Calculated properties

At the r²SCAN+rVV10 with PBEsol's Born charges and ε∞ level, rutile TiO2 ((101) film at +2% biaxial strain, space group P1, the ideal rutile cell's axes, single domain at 0 K and fixed strain) (remark: this method missed its lab check; its symmetry isn't settled; undoped rutile TiO2 comes out much too soft) shows a smallest principal value of the zero-frequency dielectric tensor of 146, a middle principal value of the diagonalised static permittivity tensor of 185 and an ε_static (largest eigenvalue) of 445.
According to r²SCAN+rVV10 with PBEsol's Born charges and ε∞, rutile TiO2 ((110) film clamped to the lattice of RhO2, space group Cmm2, the ideal rutile cell's axes a ≤ b, single domain at 0 K and fixed strain) (remark: this method missed its lab check; the cell is polar, so this may be a frozen ferroelectric's response; undoped rutile TiO2 comes out much too soft) has a smallest principal value of the zero-frequency dielectric tensor of 107, a middle principal value of the diagonalised static permittivity tensor of 131 and an ε_static (largest eigenvalue) of 231.